Simulation summary

HSE run on O on N's site with added H near the interface of Si3N4 on the polar faces of Al0.25Ga0.75N, 4.1 Å from interface 1 on the Al₀.₂₅Ga₀.₇₅N side, metal-face Al₀.₂₅Ga₀.₇₅N(0001) in contact with Si₃N₄ (remark: one site in one model; a metastable level; the passivant doesn't stay bonded at the defect; its depth differs with its charge; this method missed its lab check) finished: (+2/+1) charge transition level above the VBM of Al₀.₂₅Ga₀.₇₅N = 2.98 eV
HISS run on (V_N + H) near the interface of Al₀.₂₅Ga₀.₇₅N(0001) with overlying Al₂O₃, Ga-face Al₀.₂₅Ga₀.₇₅N(0001)/Al₂O₃, interface no. 1, 1.5 Å on the Al₀.₂₅Ga₀.₇₅N side (remark: one site in one model; includes a wider rearrangement of the stack; its depth differs with its charge; the same calculation in HSE06 missed its lab check) finished: (0/-2) charge transition level above the VBM of Al₀.₂₅Ga₀.₇₅N = 4.33 eV